First-principles data

Formula  Symmetry  Case  Method  Remark  Result
amorphous InGaZnO_x (In/Ga/Zn molar ratio 3/1/1)  -  Zn atom (with a share of the trapped electrons; neighbours O at 1.89, 1.98 and 2.27 Å; nearest metal Ga at 2.33 Å; 1.76 Å from the defect) at an O vacancy with one H 3.9 Å away (charge -1; as H on metal; the missing O was bonded to 2 In and 1 Zn; the metals nearest to the vacant site are Ga at 1.1 Å, Zn at 1.8 Å, Zn at 2.0 Å, In at 3.3 Å and Zn at 3.4 Å)  HSE06 ΔSCF on r2SCAN geometries  not checked against measurements; a learned potential made the glass; it may ionize in a larger cell; metals trap two of the electrons, and in HSE06 such forms are almost never as stable as charge +1; without the cell's charged background, about 0.2 eV higher per unit of positive charge  Zn 2p XPS binding energy shift vs. the mean over Zn atoms in the defect-free film -0.16 eV
reaction Ir(MeCp)(chd)* → Ir(cyclo[CH2CHCHCHCHCH])(MeCp)* + H* on Ir(211) precovered with 7.7 NH per nm²  -  1.82 nm² cell, chd: 1,3-cyclohexadiene  rev-vdW-DF2  the barrier may be far too high, as the path may not begin at the reactant's lowest pose; the barrier may be too low, as DFT didn't follow the whole path; DFT didn't follow the whole path  C-H bond length in the transition state (breaking bond) 1.68 Å; transition-state imaginary-mode wavenumber with immobile slab atoms, sign dropped 546 cm-1; Bader charge on the adsorbate in the transition state (net) -0.16 e; ΔE_ZPE‡ for the forward reaction -0.20 eV
amorphous LaAlO3  -  one He atom, at one cell's lowest site, centred 2.56 Å from the nearest atom of the undisturbed glass, closest contacts He to O 2.62 Å and He to O 2.62 Å, at rest  r2SCAN+rVV10  a learned potential made the glass  Bader atomic charge Q(He) -0.03 e; Δr_max of the host atoms 0.07 Å; strain energy of the glass network 0.01 eV
amorphous indium tungsten zinc oxide (In:W:Zn = 3:1:2 in atomic ratio) with interstitial hydrogen  -  simulation cell of 155 atoms, sample ID 4, Fermi level at the conduction band bottom, energies vs. ½H2  HSE06  a learned potential made the glass; not checked against measurements  E_form (q = +1, most stable site) -0.99 eV; defect formation energy at the lowest-energy site (q = -1, only the hydride counted for q = -1) 0.13 eV
interstitial H near the interfaces of the ZrO2/SiO2/Si(001) structure  -  0.7 Å into the amorphous SiO2 from interface 2, the first interface of SiO2 with ZrO2, bonded to 1 O at charge +1, bonded to 2 Zr at charge -1, Fermi level at the VBM of Si, against H2 molecules  HSE06  one site in one model; not checked against measurements  ΔHf (q = +1) -0.35 eV
Σ = 5 (210) symmetric tilt boundary about [001] in fcc copper decorated with substitutional chlorine  -  Cl boundary coverage Γ = 1/(0.14 nm²), extension normal to the boundary at 0 K with the in-plane lattice clamped, bicrystal with 30 sites, least width 3.6 Å and 12 Å between adjacent boundaries, its length with clean boundaries defining zero strain  r2SCAN  not fully relaxed  maximum void radius (center to nearest nucleus) at 27% strain 2.9 Å; peak sideways sliding between neighbouring atoms at ε = 27% 2.1 Å
short-circuited RuO2(100)/ZrO2(001)/RuO2(100) capacitor with a polar Pca2_1 film and O-terminated electrodes  -  8 cation planes thick, rutile RuO2 strained to fit the film, abrupt single-domain model, polarization counted from cubic fluorite, polarized from bottom to top, with one O moved from the film's outermost layer into the electrode at the top interface, one per 80 Å², neutral cell, planes counted from the interface that the polarization points away from  r2SCAN+rVV10  not checked against measurements; an electrode reconstructed; the film's middle turned into the tetragonal phase  defect-induced band-edge shift in cation plane 7 (referenced to EF) -0.17 eV; defect-induced band-edge shift in cation plane 8 (referenced to EF) -0.13 eV
rock-salt magnesium monoxide  -  nearest-neighbor Ga_Mg–Vac_Mg pair, charge +2, spin 3/2, about C2v symmetry, nucleus: O with 6 Mg at 2.08 to 2.14 Å, 2.95 Å from the atom with the most spin, mean of 4 alike  PBEsol on HSE06 geometries  -  isotropic ¹⁷O HFCC -0.21 MHz; anisotropic part b of the ¹⁷O hyperfine interaction (A∥ = a_iso + 2b) -1.67 MHz; oxygen-17 quadrupole coupling constant (QCC) -0.47 MHz; net unpaired spin inside the atomic Voronoi polyhedron 0.035 electrons
amorphous In-Ga oxide (In:Ga = 3:1)  -  In atom (bonded to 6 O; 3.61 Å from the defect) at interstitial H (charge -1; as a hydroxyl; nearest metals Ga at 2.3 Å, In at 2.4 Å, Ga at 2.6 Å, In at 2.6 Å and In at 3.4 Å)  r2SCAN  such values missed their lab check, which had only other elements; a learned potential made the glass; it may ionize in a larger cell; metals trap two of the electrons, and in HSE06 such forms are almost never as stable as charge +1; the sign means little, as η is near 1  ¹¹⁵In NQCC (C_Q) 188 MHz; electric-field-gradient (EFG) asymmetry η 0.95
amorphous InGaZnO_x (In/Ga/Zn molar ratio 1/3/6)  -  O atom (bonded to 1 Ga and 2 Zn; 2.38 Å from the defect) at an O vacancy (charge +2; the missing O was bonded to 2 Ga and 1 Zn; nearest metals Ga at 1.8 Å, Zn at 1.9 Å, Ga at 2.7 Å, In at 3.1 Å and Zn at 3.1 Å)  r2SCAN  such values missed their lab check; a learned potential made the glass  ¹⁷O quadrupole coupling constant (C_Q) -4.38 MHz; electric-field-gradient (EFG) asymmetry η 0.82
SiClF2(ads) → SiF2(ads) + Cl(ads) on HfSi(210) (Si termination, b < c < a setting)  -  -  RPBE//rev-vdW-DF2  -  reaction barrier measured from the adsorbed reactant 0.07 eV
monoclinic zirconium(IV) oxide  -  Sr_Zr center, charge -1, spin 1/2, about C1 symmetry, nucleus: Zr with 7 O at 2.05 to 2.26 Å, 6.83 Å from the atom with the most spin  HSE06  this charge is never the stable one; the isotropic part is numerically unsure by about 3 MHz; the isotropic part lacks core polarization  smallest-magnitude principal value of the ⁹¹Zr hyperfine tensor -1.32 MHz; intermediate-magnitude principal value of the ⁹¹Zr hyperfine tensor -1.39 MHz; largest-magnitude principal value of the ⁹¹Zr hyperfine tensor -2.09 MHz
nickel disilicide  Fm-3m  fluorite, sheared on the (001) plane in the [100] direction, all other stresses relaxed to zero  r2SCAN  -  volume strain εV under 1.4% applied shear strain 0.0 %; volume strain εV under 3.5% applied shear strain 0.1 %; volume strain εV under 7% applied shear strain 0.2 %; volume strain εV under 10.5% applied shear strain 0.4 %; volume strain εV under 14% applied shear strain 0.7 %; volume strain εV under 17.5% applied shear strain 1.1 %
alpha-quartz SiO2  P3221  Zr on Si's site next to interstitial K, charge +1  r2SCAN  -  Bader charge on a single O atom at 4.0 Å from the defect centre -1.62 e; Bader charge on a single O atom at 4.1 Å from the defect centre -1.62 e; Bader charge on a single Si atom at 4.1 Å from the defect centre 3.23 e; Bader charge on a single Si atom at 4.2 Å from the defect centre 3.22 e
O vacancy decorated with NH near the interface of amorphous SiO2 on amorphous InGaZnO4  -  2.2 Å into the a-InGaZnO4 from interface 1  HISS  one site in one model; the passivant doesn't stay bonded at the defect; includes a wider rearrangement of the stack; an unsure charge correction; the same calculation in HSE06 missed its lab check  thermodynamic charge-state transition energy (+5/0) measured from the valence band top of amorphous InGaZnO4 2.06 eV
monolayer AgAlP2Se6 with a CuInP2S6-type structure  -  with the ferroelectric distortion removed, ferroelectric-phase lattice kept  LDA  not checked against measurements; it has no polar well  E_rel (reference: polar phase) 0.0 meV per 10-atom cell
F on O's site in amorphous InGaZnO4 of low density (5.53 g/cm³)  -  charge +1, as a fluoride ion, with F bonded to In at 2.10 Å, Zn at 2.16 Å  r2SCAN  a learned potential made the glass; it settled at another place or with other bonds  largest harmonic vibrational wavenumber with only the defect atoms free to move 382 cm-1; net Bader charge of that fluorine atom -0.79 e
bare Ru(0001) surface  -  band of the symmetric C-H stretch of CH3 bonded to N (3 modes per cell) at the reacting site after the step Ta(NMe2)5 → Ta(NMe2)4* + NMe2*, 1.0 nm² surface cell  PBEsol  not checked against measurements; another conformer than in r2SCAN+rVV10; the product may have lower forms  out-of-plane IR intensity per cell 140 km/mol
ordered Hf0.5Zr0.5O2  Pc  Ta_Hf center, net spin moment: 1 μB for charge -2, 0 μB for charge -3  DD-r2SCAN  one charge is never the lowest (negative U); a lower electronic state was found; such values missed their lab check  vertical absorption energy for exciting an electron from the defect at charge -3 to the conduction band 1.96 eV
4H-carborundum  P6_3mc  silicon-site vanadium adjacent to a carbon vacancy defect, on the hexagonal site of C and the quasi-cubic site of Si, magnetic moment 0 μB at charge -1 and 1 μB at charge -2, metastable configuration at charge -1  DD-r2SCAN  may be a broken-symmetry spin state; such barriers missed their lab check, and real ones can be far lower  Marcus barrier for electron capture in charge state -1 0.23 eV; non-radiative hole-capture barrier by Marcus theory, starting from charge state -2 2.26 eV
the aqueous cleavage of the Ti-N bond of TiF3-NH2 (a cluster model of the oxidised surface of a nitride of Ti) by acid hydrolysis with H3O⁺  -  3 further explicit waters, etchant at 1 mol/L, hydrolysis  ωB97M-V/C-PCM//B3LYP-D4  this method missed its lab check; the change with temperature is unreliable; the metal has fewer neighbors than in many solids, so may react far more easily than its film; the metal may hold too few waters; ωB97M-V's barriers on metals are below measured ones  log10 of the reaction rate per bond in 1/s from the Eyring equation at 80 °C with 1 M etchant 3.0; log10 of the reaction rate per bond in 1/s from the Eyring equation at 160 °C with 1 M etchant 5.0
amorphous GaZnO_x (Ga/Zn = 5/1)  -  Ga atom (bonded to 4 O; 3.28 Å from the defect) at an O vacancy (charge +2; the missing O was bonded to 3 Ga; nearest metals Ga at 1.8 Å, Ga at 1.9 Å, Ga at 2.6 Å, Ga at 3.2 Å and Ga at 3.3 Å)  r2SCAN  such values missed their lab check; a learned potential made the glass; includes a lasting rearrangement of the glass; the sign means little, as η is near 1  C_Q (e²qQ/h) of ⁷¹Ga 14.6 MHz; electric-field-gradient (EFG) asymmetry η 0.95
pristine Ta(110)  -  C atom (in C2H5Al; bonded to 2 H and Al, and to 3 Ta of the surface) of reacted AlMe3 (split into C2H5Al (on Ta), H (on Ta) and CH3 (on Ta)), surface coverage 0.81 nm⁻²  r2SCAN+rVV10  other products may be lower  length of the shortest carbon–hydrogen bond 1.09 Å; maximum C–H bond length 1.15 Å; r(C-Al) 2.19 Å; shortest C–Ta bond length to the surface 2.17 Å; longest adsorbate–surface C–Ta bond 2.49 Å; vertical distance above the highest heavy atom of the adsorbate-free surface 1.7 Å
Ni(CO)3/NiAl(110) adsorption system (Al/Ni-terminated, 12.8 Al/nm² preadsorbed)  -  supercell area of 0.94 nm²  rev-vdW-DF2  the surface itself rearranges  d_min(Ni–Al), adsorbate Ni to surface Al 2.49 Å; d_min(C–Al), adsorbate C to surface Al 2.03 Å; d_min(O–Al), adsorbate O to surface Al 1.85 Å; maximum Ni–C bond distance in the adsorbate 1.98 Å; maximum C–O bond distance in the adsorbate 1.51 Å
glassy La2Hf2O7  -  reaction La-O + NH3 → La-NH2 + H-O of one molecule with one La-O bond, at a representative 2.55 Å La–O bond, with the attacked La coordinated by 8 O, and the leaving O by 1 Hf and 3 La at 101°, 111° and 115° to that bond  rev-vdW-DF2 on r2SCAN+rVV10 geometries  not checked against measurements; a learned potential made the glass; other bonds change too; the search is unsure in glasses with a metal; includes a lasting rearrangement of the glass  energy of the molecular precursor state relative to the gas-phase molecule plus the empty glass 1.63 eV
bixbyite In2O3  Ia-3  Mg on In's site next to a vacancy of In, on the In site with 6 O neighbours at a mean 2.18 Å and the In site with 6 O neighbours at a mean 2.19 Å, net spin 2 μB at charge 0 and 1 μB at charge -1  r2SCAN  the carrier moves to other atoms on the way, and a lower barrier may exist; the host also self-traps holes; from an extrapolated curve; such barriers missed their lab check, and real ones can be far lower  classical h⁺ capture barrier (CCD curve crossing, q_initial = -1) 0.03 eV
aqueous-phase H2F3⁻-induced scission of the silicon–oxygen bond in Si(OH)3-OPO(OH)2 (a cluster representing phosphorus-doped silica glass)  -  3 added explicit waters, c(etchant) = 1 mol/L, along the associative path  r2SCAN-D4/SMD//B3LYP-D4  this method missed its lab check  G_rel of the reactant complex (RC) at 25 °C, with the infinitely separated reactants set to zero -43.2 kJ/mol; ΔG(separated reactants → TS1) for Si-F formation with 4 H transfers at 25 °C -6.4 kJ/mol; free energy of intermediate 1 (adduct) at 25 °C with respect to the separated reactants -38.3 kJ/mol; free energy of the second transition state (2 hydrogen transfers) with respect to the isolated reactants at 25 °C -14.6 kJ/mol; G(INT2, adduct) − G(separated reactants) at 25 °C -40.8 kJ/mol; Gibbs free energy of TS3 (Si-O bond cleavage and H transfer) relative to the separated reactants at 25 °C -28.1 kJ/mol
bimolecular gas-phase exchange Hf(CH3O)2(CH3)2 + Al(CH3)3 → Hf(CH3O)(CH3)3 + Al(CH3O)(CH3)2  -  -  PW6B95-D3(BJ)//ωB97X-D3(BJ)  not checked against measurements  enthalpy change of the reaction at 298 K 49.7 kJ/mol
non-crystalline Ga2O3  -  O atom (neighbours Ga at 1.91 Å (which has 5 O), Ga at 1.92 Å (4 O), Ga at 1.96 Å (4 O); 2.16 Å from the defect) at an O vacancy (charge +2; the missing O was bonded to 3 Ga; nearest metals Ga at 1.9 Å, Ga at 2.4 Å, Ga at 2.7 Å, Ga at 3.0 Å and Ga at 3.2 Å), spectral broadening 1 eV, measured ZnO peak used as the energy calibration standard  r2SCAN with a full core hole  not checked against measurements; a learned potential made the glass  O K-edge σ_abs at peak 1 of 3 1.45 Mb; σ_abs at O K-edge peak 2 of 3 0.86 Mb; maximum cross-section of the 3rd of 3 peaks in the O K-edge absorption spectrum 0.48 Mb
the gas-phase dissociative ionization e⁻ + S(OtBu)2 → S(OtBu) + OtBu⁺ (rearranged) + 2 e⁻  -  -  ωB97M-V//ωB97X-D3(BJ)  not checked against measurements  thermodynamic threshold energy at 0 K 8.62 eV
molybdenum  Im-3m  Ir substituting for Mo at a ⟨100⟩ edge dislocation, b = ⟨100⟩, ξ ∥ ⟨011⟩, (011) glide plane, defect repeated periodically every 8.9 Å along the line  PBEsol  the same calculation in r2SCAN missed its lab check in other metals  defect–dislocation binding energy, positive for attraction 1.41 eV
Zn2SnO4 (P4122) with F on 6.25% of the O sites (3.1×10²¹ cm⁻³)  -  periodic array of neutral dopants, site beside 3 Zn and 1 Sn, at the undoped r2SCAN lattice, site symmetry 1, no spin-orbit coupling  TASK on r2SCAN geometries  the same calculation in HSE06 missed its lab check; another form is close in energy, and other methods may prefer it  electron optical effective mass 0.646 m_0; bare plasma energy 2.57 eV